Calculated properties

When a pair of neutral Sc and Tl atoms in vacuum (lowest electronic state found, spin-unrestricted) is calculated with scalar-relativistic r2SCAN, the spin-squared expectation value ⟨S²⟩ at 2.2 Å is 2.46, the spin-squared expectation value ⟨S²⟩ at 2.4 Å is 2.39 and the spin-squared expectation value ⟨S²⟩ at 2.6 Å is 2.35. When an O atom (bonded to 2 Ga and 1 Zn; to 2 Ga and 2 Zn without the defect; 2.59 Å from the defect) at an O vacancy holding two H (charge 0; as two H on metals; the missing O was bonded to 2 Ga and 1 Zn; nearest metals Ga at 1.8 Å, Zn at 1.9 Å, Ga at 2.2 Å, Zn at 3.2 Å and Ga at 3.2 Å) in amorphous Ga-Zn mixed oxide with a molar Ga-to-Zn ratio of 1:1 is calculated with DFT-r2SCAN (remark: not checked against measurements; a learned potential made the glass; with the core hole its sign may differ), the O 1s BE shift (initial state only) vs. mean O BE of the defect-free film is 0.04 eV and the O 1s binding energy shift in the initial-state approximation, relative to the same atom without the defect is -0.77 eV. We ran DFT-r2SCAN on substitutional Pt on the Si sublattice paired with a single Si vacancy in Pt₂Si (space group I4/mmm) (remark: this method missed its lab check on diffusion in compounds) and found that its effective defect formation energy in the stoichiometric compound at 300 °C is 4.18 eV. We ran ωB97M-V//ωB97X-D3(BJ) on the gas-phase dissociative electron attachment e⁻ + Nb(NEt2) → Nb + NEt2⁻ (remark: not checked against measurements) and found that its 0 K thermochemical limit for the reaction is 2.63 eV. When the reaction Ti(CH2)* → Ti* + CH2* on Si-terminated C54-TiSi2(111) is calculated with harmonic transition-state theory on RPBE//rev-vdW-DF2 (remark: the saddle has no imaginary mode on a rigid slab), the log10 k_fwd (s⁻¹) at 200 °C is 4.0, the log10 k_fwd (s⁻¹) at 300 °C is 5.5, the log10 k_fwd (s⁻¹) at 400 °C is 6.6 and the base-10 logarithm of the per-site reverse rate constant in s⁻¹ at 300 °C and unit coverages is 8.0. When the coherent twin interface on the (111) plane in AlAs (space group F4̄3m) (a rotation twin) is calculated with DFT-r2SCAN (remark: not checked against measurements), the planar fault energy is 12.0 mJ/m² and the unrelaxed fault energy is 12.4 mJ/m². When an N atom (in C6H16N, which has no bond to the surface; bonded to H and 3 C; donating an H bond to O) of reacted NEt3 (turned into C6H16N (with H from the slab, with no bond to the surface)) on amorphous SiO₂ with 4.1 OH groups/nm² (coverage 0.69 per nm²) is calculated with HSE06 ΔSCF on r2SCAN+rVV10 geometries (remark: not checked against measurements; one small patch, and a learned potential made the glass; the surface is metastable, as it has a lower form; other products may be lower), the core-level N 1s binding-energy shift (relative to N bonded to 3 C in gaseous NEt3) is 2.83 eV. We ran transition-state theory on rev-vdW-DF2//r2SCAN+rVV10 on the reaction [C2H5S]* + HfCp(NMe2)3 → NMe2* + [C2H5S]Hf(C5H5)(NMe2)2 (HfCp(NMe2)3 = (cyclopentadienyl)tris(dimethylamido)hafnium) at a full inhibitor layer of ethanethiol (bound by EtSH → C2H5S* + ½ H2; 6.1 per nm²), less one molecule per cell, on bare W(110) slab (1.48 nm² cell, gas at 10 Pa) (remark: not checked against measurements; from a constrained structure, not a true saddle; with estimated vibrations) and found that its log10 of the rate constant from the adsorbed state in s⁻¹ at 250 °C is -12.7. When an O atom (neighbours Ga at 1.80 Å (which has 4 O), Ga at 1.94 Å (5 O), Zn at 1.99 Å (3 O); 3.05 Å from the defect) at interstitial H (charge -1; as H on metal; nearest metals Zn at 1.7 Å, Zn at 1.8 Å, Zn at 3.5 Å, Ga at 3.6 Å and In at 3.7 Å) in InGaZnO₄ in a low-density amorphous state at 5.24 g/cm³ is calculated with HSE06 ΔSCF on r2SCAN geometries (remark: not checked against measurements; a learned potential made the glass; usually not the lowest form at this charge; includes a lasting rearrangement of the glass; without the cell's charged background, about 0.2 eV higher per unit of positive charge), the ΔE_B(O 1s) with respect to the pristine-film O average is -0.29 eV. We ran PBEsol ΔSCF on r2SCAN geometries on an N atom (bonded to 5 Ti at 2.08 to 2.19 Å; 2.9 Å from the defect's centre; in the electrode's outer plane) at F on N's site (in the electrode's outer plane) in a stack of monoclinic HfO2(010) between TiN(001) electrodes with 3.7 more O per nm² (remark: atoms' shifts narrowly missed their lab check; one small model of the interface) and found that its defect-induced shift in the N 1s binding energy of the same atom is -0.17 eV, its initial-state contribution to the N 1s core-level shift relative to the same atom without the defect is -0.13 eV and its screening part of the defect-induced N 1s core-level shift (same atom, with vs. without the defect) is -0.04 eV. When a free-standing (100) slab of monoclinic (P21/c) Hf₀.₅Zr₀.₅O₂ with 6 cation layers (Hf and Zr in alternate planes, in-plane lattice relaxed, with areas as cut, bare) is calculated with HSE06 on r2SCAN+rVV10 geometries (remark: not checked against measurements; the k-mesh can miss a band edge), the electron affinity measured from the bulk E_C to the mean of the two surface vacuum levels is 3.23 eV. When the etch step (*Si)2GeF2 → the surface without it + GeF2(g) (GeF2 leaving; once the site has reacted with 1 F2; Ge in place of the reacting Si atom) on Si(100)-(2×1), with one F on each dimer atom (1.18 nm² cell) is calculated with rev-vdW-DF2//r2SCAN+rVV10 (remark: not checked against measurements), the ΔE to the adsorbed final state, prior to desorption is 1.32 eV. We ran transition-state theory on r2SCAN+rVV10 on the reaction MoF6 → MoF6* (between the inhibitors) at a full inhibitor layer of butanethiol (bound by BuSH → C4H9S* + ½ H2; 5.6 per nm²), less one molecule per cell, on clean (100) surface of TiN (1.78 nm² cell, gas at 10 Pa) (remark: not checked against measurements; from a constrained structure, not a true saddle; the adsorbed precursor is ionized, so this holds only at about one per cell; the inhibitors move aside, over an unknown barrier; the reference layer relaxed to a lower form; the top may be a constrained point on the way into the layer; with estimated vibrations) and found that its log10(r_net / s⁻¹) per site at 250 °C, competing reactions neglected is 4.2, its log10(r_net / s⁻¹) per site at 400 °C, competing reactions neglected is 4.1 and its log10(r_net / s⁻¹) per site at 550 °C, competing reactions neglected is 4.1. We ran harmonic transition-state theory on r2SCAN+rVV10//rev-vdW-DF2 on SiHCl* → SiH* + Cl* on Cu(111) (remark: the same calculation in rev-vdW-DF2 missed its lab check on barriers) and found that its log10 k_fwd (s⁻¹) at 200 °C is 10.5, its log10 k_fwd (s⁻¹) at 300 °C is 10.9, its log10 k_fwd (s⁻¹) at 400 °C is 11.1 and its base-10 logarithm of the per-site reverse rate constant in s⁻¹ at 300 °C and unit coverages is 8.6. When the reaction Ru(dmbd)(CO)3 → C9H9O3Ru* + H* (by C-H scission; Ru(dmbd)(CO)3 = tricarbonyl(2,3-dimethylbutadiene)ruthenium) at a full inhibitor layer of 3-hexyne (bound by hexyne → C6H9* + ½ H2; 3.2 per nm²) on bare Ru(0001) (1.57 nm² cell) is calculated with r2SCAN+rVV10 (remark: not checked against measurements; a product has no bond to the surface, and might desorb; the inhibitors move aside, over an unknown barrier), the ΔE, separated reactants → adsorbed products is 0.93 eV. We ran CCSD(T)//ωB97X-D3(BJ) on the gas-phase dissociation SnMe2(OMe) → SnMe(OMe) + CH3 (remark: not checked against measurements) and found that its bond dissociation energy at 0 K is 1.20 eV.